Calculations on the neutral Al vacancy (VAl) (site 1 of 2) in InGa₃Al₂N₆ (indium gallium aluminum nitride) [Cm] (36-atom cell, chemical potentials of the pure elements) with WC (remark: doubtful: it includes the strain energy of another functional's geometry) yield a formation energy E_f of 9.5 eV.
With DFT-PBEsol, we obtain for neutral antisite Ge on the Si sublattice (GeSi) in SiGe₅ [I4̄m2] (30-atom simulation cell, Ge-rich chemical potentials) a formation energy E_f of 0.0 eV.
With MACE-MPA-0 (machine-learned potential), we obtain for the neutral Sb vacancy (VSb) in Pa₃Sb₄ (protactinium antimonide) [I4̄3d] (28-atom simulation cell, Sb-rich chemical potentials) a formation energy E_f of 2.7 eV.
Calculations on a neutral Ga-on-As antisite (site 1 of 2) in Ga3PAs2 [P3m1] (under +0.5% of biaxial strain in the (0001) plane ({111} on the underlying cubic axes), 24-atom cell, from the pure elements) with DFT-PBE (remark: doubtful) yield a formation energy E_f of 1.6 eV.
With DFT-r2SCAN, we obtain for neutral antisite Pb on the Se sublattice (PbSe) in Pb₃HgSeTe₃ [Amm2] (32-atom cell, chemical potentials of the pure elements) a formation energy E_f of 2.1 eV.
With vdW-DF-cx, we obtain for the neutral Al vacancy (VAl) (site 2 of 3) in GaAlP₂ (gallium aluminum phosphide) [P3m1] (36-atom cell, chemical potentials of the pure elements) (remark: doubtful: it includes the strain energy of another functional's geometry) a formation energy E_f of 4.6 eV.
Calculations on the neutral Ga vacancy (VGa) in GaAl₃O₆ (gallium aluminum oxide) [R3] (40-atom cell, chemical potentials of the pure elements) with DFT-PBEsol yield a formation energy E_f of 9.1 eV.
Calculations on a neutral Nb vacancy in KNbO3 [Amm2] (30-atom cell, from the pure elements) with DFT-r2SCAN yield a formation energy E_f of 14.2 eV.
Calculations on neutral antisite W on the Ba sublattice (WBa) in Ba₂SrWO₆ (barium strontium tungsten oxide) [R3̄] (30-atom cell, chemical potentials of the pure elements) with DFT (LDA) (remark: doubtful: it includes the strain energy of another functional's geometry) yield a formation energy E_f of 7.2 eV.
Calculations on a neutral Si vacancy (next to 3 Nb, 5 Si and 2 W) in NbWSi4 [Cmmm] (36-atom cell, from the pure elements) with optB88-vdW (remark: doubtful: it includes the strain energy of another functional's geometry) yield a formation energy E_f of 2.6 eV.
With PBE+D3, we obtain for a neutral Al self-interstitial (Alᵢ) in GaAlAs₂ (gallium aluminum arsenide) [P3m1] (36-atom supercell at -0.8% equibiaxial strain parallel to (0001), pure elements as reservoirs) (remark: doubtful: it includes the strain energy of another functional's geometry) a formation energy E_f of 2.2 eV.
Calculations on the neutral N vacancy (VN) in Ga₃NO₃ [R3̄m] (28-atom cell, chemical potentials of the pure elements) with DFT-PBE yield a formation energy E_f of 3.1 eV.
With DFT-r2SCAN, we obtain for a neutral H interstitial in Nb2CN [P3m1] (36-atom cell, from the pure elements) a formation energy E_f of -0.6 eV.
Calculations on a neutral Zr-on-Hf antisite in HfZr2S6 [P-3m1] (36-atom cell, from the pure elements) with rev-vdW-DF2 yield a formation energy E_f of 0.1 eV.
With DFT-PBE, we obtain for neutral antisite Y on the Zn sublattice (YZn) in YZnAsO [P4/nmm] (32-atom cell, chemical potentials of the pure elements) a formation energy E_f of -0.1 eV.
Calculations on a neutral Fe-on-P antisite in FePI [Pmn21] (24-atom cell, from the pure elements) with SevenNet-0 (machine-learned potential) yield a formation energy E_f of 2.5 eV.